Calculated properties

Within PBEsol, the (100) surface of BaCoFeAs2 (I-4m2) (5.8 Å film) (remark: doubtful) is found to have a nearest-neighbor distance averaged over all atoms of 2.469 Å, an extent of the slab's atomic coordinates along the surface normal of 4.397 Å and a min. internuclear distance of 2.215 Å. Within r²SCAN, $\mathrm{C_{N}}$ (site 2 of 4) in trigonal Al$_3$N$_4$Y (P3m1, trigonal) (1-in-16 replacement) is found to have a total spin moment m$_s$ of the cell of 1 μB and a highest spin magnetic moment among all atomic sites of 0.313 μB. Within RPBE, $\mathrm{In_{Cd}}$ in trigonal AsCdMg$_2$P (P3m1, trigonal) (1-in-6 replacement) (remark: doubtful: it includes the strain energy of another functional's geometry) is found to have a substitution energy E$_{sub}$ of 0.6 eV. A neutral Sn vacancy in Pb2SnI6 (P-3m1) (36-atom cell) was studied in r2SCANh, where its theoretical largest spacing between adjacent energy levels near the Fermi level equals 2.031 eV, its theoretical gap between the highest occupied and lowest unoccupied levels equals 0.000 eV and its highest spin magnetic moment among all atomic sites equals 0.160 μB.